Simulation summary

When solute Ag atoms in Ti (#194) is calculated with PBEsol on r2SCAN geometries (remark: the same calculation in r2SCAN missed its lab check), the Q_int (equilibrium, from the most stable site) is 3.03 eV.
We ran r2SCAN+rVV10 on the band of the antisymmetric Si-Cl stretch of Cl bonded to Si (2 modes per cell) at the reacting site after the step SiCl2(g) + Cl* → SiCl3* (at a surface Ge atom next to Si) on Cl-covered Si(001)-2×1 (2.4 nm² cell) (remark: not checked against measurements; this method's intensities are noisy on Si and Ge, and weak ones by twofold or more; the product may have lower forms) and found that its IR intensity per cell from the dynamic dipole normal to the surface is 25 km/mol.
We ran ωB97M-V//ωB97X-D3(BJ) on the gas-phase reaction PbS2⁻ → PbS⁻ + S (remark: not checked against measurements) and found that its dissociation energy D_0 is 3.06 eV.
When one impact of a neutral 5 eV O atom on bare Cu(111) surface (arriving at 90° to the surface plane, directed at a point 0.1 Å from the highest copper atom, line of approach 0.10 Å from top Cu and 1.36 Å from Cu 2.1 Å down from the top, target at 0 K, as the force on the impinging particle reaches its maximum) is calculated with r²SCAN (remark: not checked against measurements; one trajectory, not a mean), the potential energy referenced to the undisturbed surface and a distant projectile is 3.84 eV.
When Pd-alloyed W(110), with a top-layer Pd fraction of 0.25 is calculated with r2SCAN+rVV10 (remark: the added element's arrangement is assumed), the εd (surface-layer Pd, EF = 0) is -2.87 eV and the εd (surface-layer W, EF = 0) is -0.05 eV.
We ran HSE06 on r2SCAN+rVV10 geometries on a free-standing (110) film of 8 cation layers cut from polar orthorhombic (Pca21) ZrO2 (polar axis c, at -1.5% biaxial strain, bare) (remark: this method missed its lab check; the k-mesh can miss a band edge) and found that its ionization energy from the bulk VBM averaged over both surfaces is 6.78 eV.
When Si–H bond oxidation in SiH2F-H by aqueous HO2⁻ (microsolvated by 3 additional H2O, c(etchant) = 1 mol/L, oxidation in multiple steps) is calculated with ωB97M-V/C-PCM//B3LYP-D4 (remark: this method missed its lab check; in ωB97M-V/SMD it lies below a neighboring minimum, so is no barrier from that side), the free energy of the Si–O bond-forming transition state TS1 relative to the isolated reactants at 25 °C is 23.3 kJ/mol.
When AlMe2Cl adsorbed on bare TiN(111), ending in Ti (coverage 1.08 per nm², intact) is calculated with r2SCAN+rVV10 (remark: this method missed its lab check; the slab's magnetism is unchecked; the slab's magnetism is probably much exaggerated; counts from the monomer, though the vapour can be largely dimers; at best metastable, as a reacted form is lower in r2SCAN+rVV10), the adsorption energy (negative if bound) is -2.89 eV.
We ran r2SCAN+rVV10 on rescaled r2SCAN geometries on diffusion of interstitial B in Ir (#225) (remark: the same calculation in r2SCAN missed its lab check on diffusivities) and found that its Em (3D diffusion, without ZPE) is 2.41 eV and its activation energy for three-dimensional migration including r2SCAN zero-point energy is 2.38 eV.
We ran B2GP-PLYP-D3(BJ)//ωB97X-D3(BJ) on gaseous PdMe2 (name: dimethylpalladium) (remark: not checked against measurements) and found that its IP_vert is 8.35 eV, its adiabatic ionisation potential (AIP) is 8.24 eV, its electron affinity E(optimized neutral) − E(optimized anion) is 0.54 eV and its VDE (anion) is 2.53 eV.
When the In_Ga–H_i pair in β-Ga2O3 (charge +1, at a 6-fold site of Ga, C1 symmetry, atom: the defect's H, with 1 O as neighbours) is calculated with r²SCAN, the Einstein wavenumber ν̃_E in the stiffest direction with the remaining atoms held fixed is 3032 cm⁻¹, the single-atom vibrational frequency along the axis of intermediate stiffness with all other atoms frozen is 1192 cm⁻¹ and the Einstein wavenumber along the softest principal axis (all other atoms fixed) is 776 cm⁻¹.
We ran HISS on the point defect Ca_Hf in monoclinic HfO2 (overall spin moment 0 μB when the defect charge is 0, 1 μB when it is -1, metastable arrangement when it is -1) (remark: one charge is never the lowest (negative U); one vibration describes it poorly; from an extrapolated curve; such values missed their lab check) and found that its mean number of phonons emitted (Huang–Rhys factor) on relaxing in charge state 0 from the charge -1 geometry is 41.
We ran r2SCAN+rVV10 on wurtzite-structure GaN with 16.7% of its cation sites occupied by Lu ((0001)-oriented film at -3% biaxial strain, single Ga40Lu8N48 special quasirandom structure) and found that its volume per cation is 23.24 Å³, its ratio of lattice constants c/a is 1.689, its u_avg (wurtzite internal parameter) is 0.3709 and its half the trace of the in-plane stress tensor (tensile positive) is -11.5 GPa.
When a surface Rh atom (bonded to 9 Rh, and to C of the adsorbate; 0.1 Å above the adsorbate-free surface's top heavy atom; one of 2 alike) beside intact adsorbed CH2 on pristine Rh(111) (θ = 1.01 nm⁻²) is calculated with r2SCAN ΔSCF on r2SCAN+rVV10 geometries (remark: at best metastable, as a reacted form is lower), the Rh 3d5/2 core-level binding energy relative to EF (calibrated against one experimental peak) is 307.08 eV, the Rh 3d5/2 relative binding energy (substrate line set to zero) is -0.13 eV, the initial-state term of ΔEB(Rh 3d5/2) relative to the substrate line is -0.29 eV and the final-state relaxation term in BE(Rh 3d5/2) − BE(substrate Rh 3d5/2) is 0.16 eV.
When the F_O–Mg_Ti pair in anatase (TiO2) (charge -1, atom: Mg with 5 O at 1.99 to 2.10 Å and 1 F at 2.09 Å, part of the defect) is calculated with r²SCAN, the Mg Bader charge q (ground state) is 1.69 e.
When a neutral Al atom interacting with a neutral Se atom in vacuum (lowest-energy state found, separate α and β spatial orbitals) is calculated with scalar-relativistic r2SCAN, the expectation value of S² at a separation of 2 Å is 0.76.
We ran RPBE on rescaled r2SCAN geometries on a free-standing [110] nanowire (d = 1.2 nm) of Ru-Al compound RuAl (#221) (wire stoichiometry Al18Ru18, 36 atoms in the 1D unit cell) (remark: not checked against measurements) and found that its energy per atom relative to the bulk crystal at 0 K is 0.676 eV/atom and its (E − E_bulk)/A at 0 K (A the nominal surface area) is 2.39 J m⁻².
We ran r2SCAN-D4//ωB97X-D3(BJ) on dissociative electron attachment to gas-phase Nb(SiH3)F4 forming SiH3⁻ and NbF4 (remark: not checked against measurements) and found that its thermochemical threshold Eth(0 K) is 0.52 eV.
We ran r2SCAN-D4//ωB97X-D3(BJ) on the gas-phase dissociative electron attachment e⁻ + HfCl3(Me-amd) → HfCl3 + Me-amd⁻ (Me-amd: N,N'-dimethylacetamidinato) (remark: not checked against measurements) and found that its thermochemical threshold Eth(0 K) is 3.37 eV.
We ran RPBE on r2SCAN geometries on solute Ru atoms in ZrN (zirconium nitride) (#225) (chemical potentials bounded by the elemental phases or spontaneous vacancy formation, competing compounds not considered) (remark: the same calculation in r2SCAN missed its lab check; this route is in doubt) and found that its Zr-rich equilibrium activation enthalpy of diffusion via V_Zr, with its most stable site as the zero of energy is 4.78 eV and its activation energy for Zr-vacancy-mediated diffusion at equilibrium under N-rich conditions, referenced to the most stable site is 2.32 eV.
When N2 on α-quartz SiO2(0001) with 9.7 geminal silanols per nm² (molecular adsorbate, areal density 0.70 nm⁻²) is calculated with r2SCAN+rVV10, the closest-contact distance between adsorbate N and surface Si atoms not bonded to each other is 3.53 Å and the largest Δr(N–N) upon adsorption is 0.000 Å.
When gaseous MoOCl3 is calculated with PBE0-D3(BJ), the Mo-O bond distance, center to ligand is 1.642 Å, the Mo-Cl bond distance, center to ligand is 2.248 Å, the intrinsic atomic orbital charge on the central Mo is 1.36 e and the net Bader charge on the Mo center is 2.18 e.
When an O atom (bonded to 3 Mo of the surface) of reacted N2O (split into N2 (on Mo) and O (on Mo)) on bare Mo(110) (coverage 0.89 per nm²) is calculated with RPBE ΔSCF on r2SCAN+rVV10 geometries (remark: other products may be lower), the O 1s core-level binding energy relative to EF (calibrated against one experimental peak) is 530.29 eV.
When the point defect B_N in ordered In0.125Al0.875N (#8) (chemically ordered alloy, host site 2a with 4-fold Al coordination, d_avg = 1.94 Å, μ_B = -2.55 eV and μ_N = -0.2 eV vs. the elements) is calculated with r2SCAN with HSE06 band edges (remark: an unsure finite-size correction; not checked against measurements), the formation energy E_f of the defect with charge +4 for a Fermi level at the top of the valence band is 3.21 eV and the formation energy E_f of the defect with charge +3 for a Fermi level at the top of the valence band is 4.52 eV.
When a C atom (bonded to 3 H and C; one of 2 alike) of intact adsorbed iPrOH on Ru(0001), with a quarter layer of O in hcp hollows (2×2) (coverage 0.99 per nm²) is calculated with r2SCAN ΔSCF on r2SCAN+rVV10 geometries (remark: the hole is probably overscreened in this small cell), the C 1s core-level binding energy relative to EF (calibrated against one experimental peak) is 285.10 eV.
When aqueous-phase Ga–O bond breaking by the OH⁻ anion in gallium silicate modeled by the Ga(OH)2(H2O)-OSi(OH)3 cluster (1 M etchant, +3 explicit H2O, hydrolytic cleavage) is calculated with LC-ωPBE-D3(BJ)/SMD//B3LYP-D4 (remark: this method missed its lab check; the change with temperature is unreliable; the metal has fewer neighbors than in many solids, so may react far more easily than its film; the metal may hold too few waters; ωB97M-V's barriers on metals are below measured ones; forms with a further bridge, which can be much lower, were left out), the log10 of the reaction rate per bond in 1/s from the Eyring equation at 80 °C with 1 M etchant is 3.3.
When interstitial O in FeSi-type RuSi (P213) (with the pure elements as reservoirs) is calculated with r2SCAN with HSE06 band edges (remark: an unsure finite-size correction; a lower state may be missing; not checked against measurements), the defect formation energy E^f for a mid-gap Fermi level is 0.81 eV and the defect charge state q (EF at midgap) is 0.00 e.
We ran scalar-relativistic r2SCAN on a neutral H atom interacting with a neutral Pb atom in vacuum (minimum-energy electronic state among those found) and found that its splitting between the two lowest-energy electron configurations found (R = 0.4 Å) is 0.94 eV, its splitting between the two lowest-energy electron configurations found (R = 0.45 Å) is 0.91 eV, its splitting between the two lowest-energy electron configurations found (R = 0.5 Å) is 0.89 eV, its splitting between the two lowest-energy electron configurations found (R = 0.6 Å) is 0.82 eV, its splitting between the two lowest-energy electron configurations found (R = 0.7 Å) is 0.62 eV and its splitting between the two lowest-energy electron configurations found (R = 0.8 Å) is 0.30 eV.
When a Ga atom (neighbours O at 1.83, 1.85, 1.85 and 1.94 Å; nearest metal Zn at 2.86 Å; 4.21 Å from the defect) at an O vacancy holding two H (charge +1; as H2; the missing O was bonded to 2 In and 1 Ga; nearest metals In at 2.1 Å, Ga at 2.3 Å, In at 3.0 Å, Ga at 3.7 Å and Ga at 3.8 Å) in amorphous InGaZnO4 is calculated with HSE06 on r2SCAN geometries (remark: a learned potential made the glass; it may ionize in a larger cell; this form is never the stable one in HSE06), the Ns↑ − Ns↓ in the atom's PAW sphere is 0.006 electrons, the on-site p spin magnetisation within the PAW radius is 0.003 electrons and the net spin of d character in the atom's projector augmented-wave sphere is 0.000 electrons.
When the ~[0.67 -0.67 0.5] fault (initially a 1/2[1 -1 1](1 1 0) APB) in IrAl (CsCl structure) is calculated with LAK + Landauer transport (remark: the same calculation in r2SCAN missed its lab check on pure metals' clean boundaries; it slid to another displacement vector as it relaxed), the specific resistance is 11.1 fΩ m², the mean probability of electron backscattering at the interface is 75.7 % and the Landauer conductance per unit area is 0.06822 ×10¹⁵ S/m².
When the gas-phase reaction CoCl2(thf) → CoCl2 + THF (thf: tetrahydrofuran) is calculated with PBE0-D3(BJ) (remark: this method missed its lab check), the bond dissociation enthalpy (BDE) at 298 K is 88.2 kJ/mol and the ΔS_rxn at 298 K and 1 bar is 139 J/(mol K).
We ran ωB97M-V//ωB97X-D3(BJ) on the gas-phase abstraction SnCl2 + H → SnCl + HCl and found that its κ_Eckart (highest TS, 100 °C) is 1, its κ_Eckart (highest TS, 200 °C) is 1, its κ_Eckart (highest TS, 300 °C) is 1 and its κ_Eckart (highest TS, 400 °C) is 1.